- PdAl2 [No. 139]: DFT-r2SCAN palladium 4d occupation number per atom 9.3, band center ε_4d − EF of occupied Pd states -4.60 eV, aluminum 3p occupation number per atom 2.2, band center ε_3p − EF of occupied Al states -4.71 eV
- FeNb4Te4 [No. 55]: r²SCAN+rVV10 net magnetization 0.22 μB/atom
- Cs3Rb5H8 [R-3m]: r²SCAN+rVV10 energy above the hull (EAH) 8 meV atom⁻¹, cohesive energy Ec 1.85 eV per atom, mass density 3.08 g cm⁻³
- Cu4Ge [No. 74]: DFT-r2SCAN R at λ = 450 nm 53 %, R at λ = 550 nm 64 %, R at λ = 633 nm 69 %, R at λ = 650 nm 69 %
- ZrTi5Fe6 [No. 65]: DFT-r2SCAN Re(ε) at 633 nm 20, dielectric loss factor ε″ at 633 nm wavelength 35
- Y3Mg3Ni2 [No. 12]: DFT-r2SCAN electric field gradient Vzz at Ni 3.08 ×10²¹ V/m², electric field gradient asymmetry η at the nickel nucleus 0.11, modulus of the nickel nuclear quadrupole coupling e²Qq/h 12.0 MHz, highest-frequency Ni NQR line 6.04 MHz
- YCu2Zn10 [No. 69]: DFT-r2SCAN spectral width of the indefinite-permittivity range 0.00 eV, mean imaginary part of the interband dielectric function from 800 to 2500 nm 49
- Ti4Ni15Cu [No. 123]: DFT-r2SCAN average volume of titanium atoms by Bader partitioning 8.8 Å³, average volume of nickel atoms by Bader partitioning 11.9 Å³, average volume of copper atoms by Bader partitioning 10.7 Å³
- KAg2SnF8 [No. 10]: DFT-r2SCAN net magnetization 0.00 μB/atom
- RbTh2Se6 [Immm]: r²SCAN+rVV10 atomic volume 29.4 Å³ per atom
- NASICON-type CaHf4(PO4)6: DFT-r2SCAN spin-orbit-corrected cohesive energy E_coh 6.32 eV per atom
- WFeRu2 [No. 123]: DFT-r2SCAN average QTAIM charge of W 0.78 e, average QTAIM charge of Fe 0.32 e, average QTAIM charge of Ru -0.55 e
- Pd5GeBi [No. 123]: DFT-r2SCAN ρλ figure of merit along the worst transport axis 17.9 ×10⁻¹⁶ Ω m²
- MgPtSn [Pnma]: DFT-r2SCAN platinum 5d occupation number per atom 9.2, band center ε_5d − EF of occupied Pt states -3.73 eV, tin 5s occupation number per atom 1.5, band center ε_5s − EF of occupied Sn states -8.04 eV, tin 5p occupation number per atom 3.1, band center ε_5p − EF of occupied Sn states -3.73 eV
- NaCuH3 [No. 2]: DFT-HSE06 calculated band-gap energy 2.49 eV
- Ag6InGa [No. 148]: DFT-r2SCAN formation enthalpy 0.02 eV per atom
- LaAcRh4 [F-43m]: DFT-r2SCAN DOS at the Fermi level (SOC included) 0.43 per eV per atom
- HfAgZn2 [No. 63]: DFT-r2SCAN ρλ figure of merit along the worst transport axis 16.5 ×10⁻¹⁶ Ω m²
- Ba6P2NS [No. 14]: r²SCAN+rVV10 electric field gradient Vzz at P -1.45 ×10²¹ V/m², electric field gradient asymmetry η at the phosphorus nucleus 0.87, electric field gradient Vzz at N 0.87 ×10²¹ V/m², electric field gradient asymmetry η at the nitrogen nucleus 0.42, modulus of the nitrogen nuclear quadrupole coupling e²Qq/h 0.430 MHz, highest-frequency N NQR line 0.367 MHz
- Sr2PtAu [No. 38]: DFT-r2SCAN average volume of strontium atoms by Bader partitioning 20.1 Å³, average volume of platinum atoms by Bader partitioning 36.2 Å³, average volume of gold atoms by Bader partitioning 34.7 Å³
- K2CdHfS4 [P2/m]: r²SCAN shifted to the HSE06 gap zero-frequency electronic refractive index 2.34, optical dielectric constant 5.47, index of refraction at 589 nm 2.55, long-wavelength birefringence 0.209, birefringence at a wavelength of 589 nm 0.416, lowest photon energy with direct absorption coefficient α_dir ≥ 1 μm⁻¹ 2.12 eV
- La2TiAu3Al4 [No. 115]: DFT-r2SCAN stiffness coefficient c11 135 GPa, stiffness coefficient c12 66.2 GPa, stiffness coefficient c13 76.5 GPa, stiffness coefficient c33 137 GPa, stiffness coefficient c44 45.0 GPa, stiffness coefficient c66 39.7 GPa
- LaPtCu [No. 194]: DFT-r2SCAN atomic volume 21.5 Å³ per atom
- CaAc4Se7 [No. 8]: r²SCAN+rVV10 calculated Eg^dir (with SOC) 1.78 eV
- BiZrIrO6 [No. 163]: DFT-r2SCAN modulus of the zirconium nuclear quadrupole coupling e²Qq/h 21.8 MHz, highest-frequency Zr NQR line 6.55 MHz, electric field gradient Vzz at O 8.27 ×10²¹ V/m², electric field gradient asymmetry η at the oxygen nucleus 0.33, modulus of the oxygen nuclear quadrupole coupling e²Qq/h 5.12 MHz, highest-frequency O NQR line 1.51 MHz
- Y2MnN3 [Immm]: DFT-r2SCAN me* along a 0.66 m_0, me* along c 0.73 m_0, electron effective mass me* along the b direction 1.6 m_0
- V4Mo5 [C2/m]: DFT-r2SCAN PDOS(EF) of vanadium 3d orbitals per eV per atom of V 0.66, PDOS(EF) of molybdenum 4d orbitals per eV per atom of Mo 0.31
- BaTiF6 [No. 148]: r²SCAN+SOC r2SCAN+SOC band gap 5.53 eV
- RbNb2PS10 [No. 7]: DFT-r2SCAN effective electron mass at 5° to the ab-plane normal 6.0 m_0, effective mass mn* for electrons 5° away from the a axis 6.5 m_0, electron effective mass me* along the b direction 15 m_0
- alpha-PuSi2: DFT-r2SCAN R at λ = 450 nm 53 %, R at λ = 550 nm 55 %, R at λ = 633 nm 57 %, R at λ = 650 nm 57 %
- Eu2Ni2Al3 [C2/m]: DFT-r2SCAN magnetisation μ0M 1.24 T, spin polarization ratio at the Fermi level 33 %
- Ca2CoGa3 [No. 194]: DFT-r2SCAN density of electronic states at εF 0.42 per eV per atom